DFT results

PBE gives Pt6ZnSi [P4/mmm, #123] a density of 17.52 g/cm³, a mean distance to the nearest neighbour of 2.751 Å, a lattice constant a of 5.534 Å, a lattice constant c of 3.912 Å and a mean distance from the Si site to its 12 nearest neighbours of 2.758 Å.